First-principles data

At the DFT (PBEsol) level, Ca₂La₂Ir₃RuSn₄ (Fmm2) shows a bulk modulus of 76 GPa. According to DFT (PBEsol), Cu₂AuAg₆Sn₃ (C2/m) has a density of states within about 0.4 eV of the Fermi level of 0.307 states/eV per atom, a shear modulus (Hill average) of 27.29 GPa, a Young's modulus (Hill average) of 75.57 GPa, a highest zone-centre vibration of the computed cell of 173.6 cm⁻¹, a Poisson's ratio (Hill average) of 0.385 and a longitudinal speed of sound in a polycrystal of 3.705 km/s. According to PET-OMat-S (machine-learned potential), Ta₂ZrN₃ (Ima2) has a shear modulus (Hill average) of 161.8 GPa, a Young's modulus (Hill average) of 403.7 GPa, a Poisson's ratio (Hill average) of 0.248, a longitudinal speed of sound in a polycrystal of 6.520 km/s, a transverse speed of sound in a polycrystal of 3.775 km/s and an elastic Debye temperature of 543.8 K. According to DFT (PBEsol), GaBNAs (P3m1) has a highest zone-centre vibration of the computed cell of 873.6 cm⁻¹. At the HSEsol level, Ti₂MoGa₂ (C2/m) shows a volume of 15.2 Å³/atom. At the DFT (PBEsol) level, Sc₄BiTe₄ (C2/m) shows a density of states within about 0.2 eV of the Fermi level of 0.342 states/eV per atom. At the HSE06 hybrid DFT level, Rb₂TeO₃ (rubidium tellurite) (P321) (keeping the Cs₂TeO₃ lattice) shows a theoretical band gap of 4.74 eV. At the r2SCAN meta-GGA level, FeCoNi₃ (Cm) shows a density of states within about 0.4 eV of the Fermi level of 0.920 states/eV per atom, a spin polarisation near the Fermi level of -69.76 % and a largest spin moment on one atom of 2.871 μB. At the r2SCAN+SOC level, Ta2PtCu3 (R-3m) shows an energy of formation of -0.09 eV/atom. At the HSE06 hybrid DFT level, NbRu₃B (Pm3̄m) shows a lowest optical phonon at the zone centre (negative if imaginary) of 70.28 cm⁻¹. According to EAM (force field), AuPd₃ (I4/mmm) has a volume of 15.3 Å³/atom. According to DFT (PBEsol), MgHg₅S₅Se (Cm) has a volume of 25.4 Å³/atom.